According to a mean-field microkinetic model on optB88-vdW//rev-vdW-DF2 (worse than guessing on published processes), thermal ALD of Mo on Mo(110) from Mo(CH2CHCH2)4, then H2O2 (doses: 10 Pa for 2 s then 100 Pa for 10 s, with 5 s purges) (remark: this model missed its lab check; the precursor already loosens a ligand as it lands; the model has no sink for the precursor's carbon, so any that stays limits growth; saturation is unsure, as dense layers rebuild the surface; self-limited growth) has a net Mo growth per cycle (400 °C) of 0.89 atoms/nm².